{"formula": "PtCu", "sg": "P3m1", "case": "+0.75% biaxial strain in the (0001) plane", "xc": "r²SCAN", "DOS near E_F (about ±0.2 eV) [states/eV per atom]": 0.515, "energy relative to the unstrained structure [meV atom⁻¹]": 1.811, "average in-plane stress (tensile positive) [GPa]": 2.817}
{"formula": "CoSe", "sg": "P63/mmc", "xc": "BLYP", "DOS near E_F (about ±0.2 eV) [states/eV per atom]": 1.126, "avg. Fermi velocity v_F [10⁵ m/s]": 2.853}
{"formula": "C15 TiCo2", "xc": "PBEsol", "DOS near E_F (about ±0.2 eV) [states/eV per atom]": 1.359}
{"formula": "LuYIn4Ga2", "sg": "Pmm2", "xc": "PBEsol", "DOS near E_F (about ±0.2 eV) [states/eV per atom]": 0.400}
{"formula": "ZnCTe2", "sg": "R3m", "case": "on the lattice of HgCTe2", "xc": "rev-vdW-DF2", "DOS near E_F (about ±0.2 eV) [states/eV per atom]": 0.455, "avg. Fermi velocity v_F [10⁵ m/s]": 4.805}
{"formula": "CoPd", "sg": "P63/mmc", "xc": "LDA", "DOS near E_F (about ±0.2 eV) [states/eV per atom]": 1.006, "avg. Fermi velocity v_F [10⁵ m/s]": 3.326, "spin polarization P close to the Fermi level [%]": -72.40, "largest single-site spin moment (m_max) [μB]": 1.844, "lab value": "CoPd (phase not stated): ordered moment 2 μB (for Co, neutron diffraction)"}
{"formula": "FeRu", "sg": "P4/mmm", "case": "+1% uniaxial strain along [100]", "xc": "PBEsol", "remark": "doubtful", "DOS near E_F (about ±0.2 eV) [states/eV per atom]": 1.346, "avg. Fermi velocity v_F [10⁵ m/s]": 4.438, "energy relative to the unstrained structure [meV atom⁻¹]": 1.655, "stress along the uniaxial loading direction (positive for tension) [GPa]": 4.855}
{"formula": "rock-salt SiC", "sg": "Fm-3m", "case": "+3% biaxial strain in the (001) plane", "xc": "PBE", "DOS near E_F (about ±0.2 eV) [states/eV per atom]": 0.152, "avg. Fermi velocity v_F [10⁵ m/s]": 5.346, "energy relative to the unstrained structure [meV atom⁻¹]": 17.55, "average in-plane stress (tensile positive) [GPa]": 10.40}